| compound | symmetry | case | functional | calculated band gap Eg [eV] | observed |
|---|---|---|---|---|---|
| 2H-CuCrO2 | - | spins parallel | HSE06 | 3.07 | CuCrO2 (R-3m): band gap = 3.2 eV |
| MoSi2-type Ti2Pd | I4/mmm, tetragonal | +0.5% uniaxial strain along [001] | PBEsol | 0.00 | - |
| RuAl3 | P63/mmc, hexagonal | +2% biaxial strain in the (11-20) plane, other dimensions held | r2SCAN+rVV10 | 0.00 | - |
| SrTaO3 | I4/mcm | - | optB86b-vdW | 0.00 | - |
| C3H3IN2O3 | P21/m, monoclinic | - | HSE12+SOC | 4.12 | - |
| TaIr | P4/nmm, tetragonal | - | HSE06 | 0.00 | - |
| Co6VSi4 | P-6m2, hexagonal | on the lattice of Co6ZrSi4 | r2SCAN | 0.00 | - |
| C6H10Cl4N4Pd | P-1, triclinic | on the lattice of C6H10Cl4N4Ni | HSE06+D3 | 3.55 | - |
| Co3Pd4Ni | Pmm2 | +1% uniaxial strain along [010], other dimensions held | HSE06 | 0.00 | - |
| TiPd | P4/nmm, tetragonal | on the lattice of TiAu | PBEsol | 0.00 | - |
| Hf3Mn4Al | R-3m, rhombohedral | - | PBEsol | 0.00 | - |
| Cd2Hg2ZnSe3S2 | Cm, monoclinic | +2% biaxial strain in the (100) plane, other dimensions held | GW (G₀W₀@r2SCAN) | 0.78 | - |